Simulation summary

Compound & Symmetry & Functional & Elastic modulus c11 [GPa] & Elastic modulus c12 [GPa] & Elastic modulus c13 [GPa] & Elastic modulus c22 [GPa] & Elastic modulus c23 [GPa] & Elastic modulus c33 [GPa] \\
\hline
CoS4Ti2 & No. 12 & r²SCAN & 170 & 55.5 & 30.7 & 180 & 32.4 & 163 \\